DFT results

HgGeNAs(11-20) slab in P3m1, 3.9 Å film
functional: DFT-PBE
ionization energy: 5.18 eV

PtHfSi2 in Pmc2_1
functional: DFT-r2SCAN
DOS near E_F (about ±0.2 eV): 0.435 states/eV per atom

BiSbS3 in R3m, freestanding sheet, 1 layer
functional: PBE+D3(BJ)
remark: doubtful
ionization energy: 6.05 eV

monoclinic ZrO2 in P21/c, (010) surface, 7.9 Å film
functional: HSE06@PBE
EA: 1.35 eV
observed: ZrO2 (phase not stated): electron affinity 2.5 eV